DFT results

Q: What does r2SCAN on r2SCAN+rVV10 geometries give for a surface N atom (bonded to 2 Si, and to O of the adsorbate; 0.3 Å above the adsorbate-free surface's top heavy atom) beside reacted O3 (split into OH (with H from the slab, on Si), O (on Si) and O (on N)) on β-Si3N4(0001) with 6.0 Si-H and 6.0 NH per nm² (surface concentration Γ = 0.67 nm⁻²) (remark: other products may be lower; less sure, as electrons probably drifted into a level that the hole pulls down)?
A: The Bader atomic charge q(N) in the core-hole final state, hole charge counted is -0.91 e.